Calculated properties

Q: What does r²SCAN give for ScPd3 [P63/mmc]?
A: The 3d orbital population per Sc atom (occupied states) is 1.7, the scandium 3d band centre (filled states only, Fermi level at zero) is -2.61 eV, the 4d orbital population per Pd atom (occupied states) is 9.4 and the palladium 4d band centre (filled states only, Fermi level at zero) is -2.76 eV.

Task: estimate the r²SCAN+rVV10 result for At3Br4Cs8 [C2/m, No. 12].
Answer: 5p orbital population per Cs atom (occupied states) 6.0, cesium 5p band centre (filled states only, Fermi level at zero) -10.74 eV, 6p orbital population per At atom (occupied states) 5.7, astatine 6p band centre (filled states only, Fermi level at zero) -4.02 eV, 4p orbital population per Br atom (occupied states) 5.8 and bromine 4p band centre (filled states only, Fermi level at zero) -4.54 eV

Q: What does r²SCAN give for H6KMg2Rb [P4/mmm, No. 123]?
A: The 4p orbital population per Rb atom (occupied states) is 6.0, the DOS-weighted average of E − E_VBM over occupied Rb 4p states is -9.90 eV, the 3p orbital population per K atom (occupied states) is 6.0, the DOS-weighted average of E − E_VBM over occupied K 3p states is -12.73 eV, the 1s orbital population per H atom (occupied states) is 1.6 and the DOS-weighted average of E − E_VBM over occupied H 1s states is -1.76 eV.

Q: What does r²SCAN give for GaNi9Ti2 [P4/mmm, No. 123]?
A: The 3d orbital population per Ti atom (occupied states) is 3.0, the titanium 3d band centre (filled states only, Fermi level at zero) is -2.76 eV, the 3d orbital population per Ni atom (occupied states) is 8.8, the nickel 3d band centre (filled states only, Fermi level at zero) is -2.04 eV, the 4s orbital population per Ga atom (occupied states) is 1.3 and the gallium 4s band centre (filled states only, Fermi level at zero) is -7.44 eV.

Q: What does r²SCAN+U give for Cu2MnO7Sr2Y [Ima2, No. 46]?
A: The 4d orbital population per Y atom (occupied states) is 1.2, the DOS-weighted average of E − E_VBM over occupied Y 4d states is -3.64 eV, the 3d orbital population per Cu atom (occupied states) is 9.2, the DOS-weighted average of E − E_VBM over occupied Cu 3d states is -3.94 eV, the 3d orbital population per Mn atom (occupied states) is 5.0 and the DOS-weighted average of E − E_VBM over occupied Mn 3d states is -3.32 eV.

Q: What does r²SCAN give for CrMo3V4 [P4/mmm, No. 123]?
A: The 3d orbital population per V atom (occupied states) is 3.9, the vanadium 3d band centre (filled states only, Fermi level at zero) is -1.61 eV, the 4d orbital population per Mo atom (occupied states) is 5.4, the molybdenum 4d band centre (filled states only, Fermi level at zero) is -2.18 eV, the 3d orbital population per Cr atom (occupied states) is 5.2 and the chromium 3d band centre (filled states only, Fermi level at zero) is -1.60 eV.

Task: estimate the r²SCAN result for In2Pd4Y3 [C2/m, No. 12].
Answer: 5p orbital population per In atom (occupied states) 2.4 and indium 5p band centre (filled states only, Fermi level at zero) -2.56 eV

Task: estimate the r²SCAN result for C2Cs3NaO6 [P-3m1, No. 164].
Answer: 5p orbital population per Cs atom (occupied states) 5.9, DOS-weighted average of E − E_VBM over occupied Cs 5p states -7.24 eV, 2p orbital population per C atom (occupied states) 1.4, DOS-weighted average of E − E_VBM over occupied C 2p states -5.63 eV, 2p orbital population per O atom (occupied states) 4.9 and DOS-weighted average of E − E_VBM over occupied O 2p states -2.81 eV

Q: What does r²SCAN+rVV10 give for B2Cl8Sr [C2/c, No. 15]?
A: The 2p orbital population per B atom (occupied states) is 2.1, the 3p orbital population per Cl atom (occupied states) is 5.3 and the DOS-weighted average of E − E_VBM over occupied Cl 3p states is -1.90 eV.

Task: estimate the r²SCAN result for CLa6Rh3 [P21/c, No. 14].
Answer: 2p orbital population per C atom (occupied states) 3.1 and carbon 2p band centre (filled states only, Fermi level at zero) -1.69 eV

Task: estimate the r²SCAN result for Se4Y5Zn [I4/m, No. 87].
Answer: 4d orbital population per Y atom (occupied states) 2.2, yttrium 4d band centre (filled states only, Fermi level at zero) -2.92 eV, 3d orbital population per Zn atom (occupied states) 9.9, zinc 3d band centre (filled states only, Fermi level at zero) -7.12 eV, 4p orbital population per Se atom (occupied states) 4.6 and selenium 4p band centre (filled states only, Fermi level at zero) -4.82 eV

Q: What does r²SCAN+rVV10 give for Br8InPb2Sc [P2/m, No. 10]?
A: The 6s orbital population per Pb atom (occupied states) is 2.0, the DOS-weighted average of E − E_VBM over occupied Pb 6s states is -7.76 eV, the 6p orbital population per Pb atom (occupied states) is 1.3, the 3d orbital population per Sc atom (occupied states) is 1.5, the 5s orbital population per In atom (occupied states) is 1.9 and the DOS-weighted average of E − E_VBM over occupied In 5s states is -2.44 eV.

Task: estimate the r²SCAN result for Ir4Nb3V [P2/m, No. 10].
Answer: 4d orbital population per Nb atom (occupied states) 4.2, niobium 4d band centre (filled states only, Fermi level at zero) -2.85 eV, 3d orbital population per V atom (occupied states) 3.8, vanadium 3d band centre (filled states only, Fermi level at zero) -2.05 eV, 5d orbital population per Ir atom (occupied states) 7.9 and iridium 5d band centre (filled states only, Fermi level at zero) -3.31 eV

Task: estimate the r²SCAN result for spinel FeS4Yb2.
Answer: 5d orbital population per Yb atom (occupied states) 1.8, 4f orbital population per Yb atom (occupied states) 13.6, ytterbium 4f band centre (filled states only, Fermi level at zero) -1.16 eV, 3d orbital population per Fe atom (occupied states) 6.1, iron 3d band centre (filled states only, Fermi level at zero) -4.80 eV and 3p orbital population per S atom (occupied states) 4.8

Q: What does r²SCAN give for Ga6ScY [P4/mmm, No. 123]?
A: The 4p orbital population per Ga atom (occupied states) is 2.0 and the gallium 4p band centre (filled states only, Fermi level at zero) is -3.55 eV.

Task: estimate the r²SCAN+rVV10 result for zinc blende indium arsenide.
Answer: 5s orbital population per In atom (occupied states) 1.0, DOS-weighted average of E − E_VBM over occupied In 5s states -5.86 eV, 5p orbital population per In atom (occupied states) 1.7, 4s orbital population per As atom (occupied states) 1.5, DOS-weighted average of E − E_VBM over occupied As 4s states -10.63 eV and 4p orbital population per As atom (occupied states) 3.8

Q: What does r²SCAN give for Fe6NbV5 [Cmmm, No. 65]?
A: The 4d orbital population per Nb atom (occupied states) is 4.5, the niobium 4d band centre (filled states only, Fermi level at zero) is -2.73 eV, the 3d orbital population per V atom (occupied states) is 3.9, the vanadium 3d band centre (filled states only, Fermi level at zero) is -2.32 eV, the 3d orbital population per Fe atom (occupied states) is 6.7 and the iron 3d band centre (filled states only, Fermi level at zero) is -2.95 eV.

Q: What does r²SCAN give for Ga3Sc3Zn [C2/m, No. 12]?
A: The 3d orbital population per Sc atom (occupied states) is 1.8, the scandium 3d band centre (filled states only, Fermi level at zero) is -1.51 eV, the 3d orbital population per Zn atom (occupied states) is 9.9, the zinc 3d band centre (filled states only, Fermi level at zero) is -7.66 eV, the 4s orbital population per Ga atom (occupied states) is 1.2 and the gallium 4s band centre (filled states only, Fermi level at zero) is -6.61 eV.

Q: What does r²SCAN give for Au3Ba2Sr [P-3m1, No. 164]?
A: The 5p orbital population per Ba atom (occupied states) is 6.0, the barium 5p band centre (filled states only, Fermi level at zero) is -14.18 eV, the 5d orbital population per Au atom (occupied states) is 9.9 and the gold 5d band centre (filled states only, Fermi level at zero) is -4.57 eV.

Q: What does r²SCAN give for η-Al2NNiTi3?
A: The 3d orbital population per Ti atom (occupied states) is 2.8, the titanium 3d band centre (filled states only, Fermi level at zero) is -1.96 eV, the 3d orbital population per Ni atom (occupied states) is 8.8, the nickel 3d band centre (filled states only, Fermi level at zero) is -2.38 eV, the 3p orbital population per Al atom (occupied states) is 2.6 and the aluminum 3p band centre (filled states only, Fermi level at zero) is -3.11 eV.

Task: estimate the r²SCAN result for Hf3SnZr2 [Cmmm, No. 65].
Answer: 5d orbital population per Hf atom (occupied states) 3.0, hafnium 5d band centre (filled states only, Fermi level at zero) -1.55 eV, 4d orbital population per Zr atom (occupied states) 3.2, zirconium 4d band centre (filled states only, Fermi level at zero) -1.47 eV, 5s orbital population per Sn atom (occupied states) 1.3 and tin 5s band centre (filled states only, Fermi level at zero) -8.21 eV

Q: What does r²SCAN give for CuCd2GaS4 [Cm]?
A: The 3d orbital population per Cu atom (occupied states) is 9.8, the DOS-weighted average of E − E_VBM over occupied Cu 3d states is -1.48 eV, the 4d orbital population per Cd atom (occupied states) is 10, the DOS-weighted average of E − E_VBM over occupied Cd 4d states is -8.82 eV, the 4s orbital population per Ga atom (occupied states) is 1.0 and the DOS-weighted average of E − E_VBM over occupied Ga 4s states is -8.55 eV.

Q: What does r²SCAN+rVV10 give for C12H12BiI3N2 [P-1, No. 2]?
A: The 2p orbital population per N atom (occupied states) is 3.5, the DOS-weighted average of E − E_VBM over occupied N 2p states is -4.95 eV, the 1s orbital population per H atom (occupied states) is 0.7, the DOS-weighted average of E − E_VBM over occupied H 1s states is -5.98 eV, the 2p orbital population per C atom (occupied states) is 2.8 and the DOS-weighted average of E − E_VBM over occupied C 2p states is -5.24 eV.

Task: estimate the r²SCAN+U result for Bi3CoO6 [Cmc21, No. 36].
Answer: 6s orbital population per Bi atom (occupied states) 1.8, DOS-weighted average of E − E_VBM over occupied Bi 6s states -8.34 eV, 6p orbital population per Bi atom (occupied states) 1.3, DOS-weighted average of E − E_VBM over occupied Bi 6p states -3.79 eV, 3d orbital population per Co atom (occupied states) 6.9 and DOS-weighted average of E − E_VBM over occupied Co 3d states -4.57 eV

Q: What does r²SCAN+rVV10 give for C9H6N2OS2 [P-1, No. 2]?
A: The 2p orbital population per C atom (occupied states) is 2.6, the DOS-weighted average of E − E_VBM over occupied C 2p states is -5.37 eV, the 1s orbital population per H atom (occupied states) is 0.7, the DOS-weighted average of E − E_VBM over occupied H 1s states is -6.37 eV, the 2p orbital population per O atom (occupied states) is 4.6 and the DOS-weighted average of E − E_VBM over occupied O 2p states is -3.74 eV.

Task: estimate the r²SCAN+rVV10 result for Bi2CrNa3Se6 [C2/m, No. 12].
Answer: 6s orbital population per Bi atom (occupied states) 2.0, DOS-weighted average of E − E_VBM over occupied Bi 6s states -10.12 eV, 6p orbital population per Bi atom (occupied states) 2.3, 3d orbital population per Cr atom (occupied states) 4.6, DOS-weighted average of E − E_VBM over occupied Cr 3d states -2.14 eV and 4p orbital population per Se atom (occupied states) 4.8

Q: What does r²SCAN give for ZnSe (zinc selenide) [R3m, No. 160]?
A: The 3d orbital population per Zn atom (occupied states) is 10, the DOS-weighted average of E − E_VBM over occupied Zn 3d states is -6.43 eV, the 4p orbital population per Se atom (occupied states) is 5.2 and the DOS-weighted average of E − E_VBM over occupied Se 4p states is -2.50 eV.

Task: estimate the r²SCAN+U result for Br10NaPu4 [I4/m, No. 87].
Answer: 6d orbital population per Pu atom (occupied states) 1.3, 5f orbital population per Pu atom (occupied states) 5.8, plutonium 5f band centre (filled states only, Fermi level at zero) -0.88 eV, 4p orbital population per Br atom (occupied states) 5.4 and bromine 4p band centre (filled states only, Fermi level at zero) -4.75 eV

Q: What does r²SCAN give for La2Ru3Si [R-3m]?
A: The 3p orbital population per Si atom (occupied states) is 2.7 and the silicon 3p band centre (filled states only, Fermi level at zero) is -3.36 eV.

Q: What does r²SCAN give for YRh4Ga2Al [R-3m]?
A: The 4d orbital population per Y atom (occupied states) is 2.1, the yttrium 4d band centre (filled states only, Fermi level at zero) is -3.22 eV, the 4d orbital population per Rh atom (occupied states) is 8.4, the rhodium 4d band centre (filled states only, Fermi level at zero) is -2.85 eV, the 4s orbital population per Ga atom (occupied states) is 1.1 and the gallium 4s band centre (filled states only, Fermi level at zero) is -7.55 eV.

Q: What does r²SCAN give for Cu3F12Sb [Im-3m, No. 229]?
A: The 2p orbital population per F atom (occupied states) is 5.6 and the fluorine 2p band centre (filled states only, Fermi level at zero) is -4.09 eV.

Q: What does r²SCAN give for Al2ScZr [Cmmm, No. 65]?
A: The 3d orbital population per Sc atom (occupied states) is 1.9, the scandium 3d band centre (filled states only, Fermi level at zero) is -1.62 eV, the 4d orbital population per Zr atom (occupied states) is 3.2, the zirconium 4d band centre (filled states only, Fermi level at zero) is -1.76 eV, the 3p orbital population per Al atom (occupied states) is 2.3 and the aluminum 3p band centre (filled states only, Fermi level at zero) is -2.59 eV.